Q: What does r2SCAN with HSE06 band edges give for a H_i center in BiGaTeO6 in P312?
A: The emission FWHM at 300 K for hole capture in charge state -1 is 0.69 eV.

Q: What does r2SCAN with HSE06 band edges give for Ge on P's site in α-ZnP2 in P43212 (site 8b at 0.18 0.7 0.44)?
A: The photoluminescence linewidth at 300 K for recombination of a conduction-band electron with the defect in charge state 0 is 0.23 eV.